First-principles data

Crystal, System, Functional, Remark, "Highest harmonic wavenumber of the defect's atoms, with the host held [cm-1]", Bader charge of that F [e]
F on O's site in amorphous InGaZnO4 of low density (5.24 g/cm³), "charge -1, as a fluoride ion, with two electrons trapped near it, with F bonded to Zn at 1.92 Å, Zn at 2.35 Å, In at 2.41 Å", r²SCAN, a learned potential made the glass; in a larger cell the conduction band may take its electrons, 367, -0.79